Computed values

| formula | symmetry | system | method | work function [eV] |
|---|---|---|---|---|
| TbAgGa2 | Pnma | (211) surface | r²SCAN | 3.98 |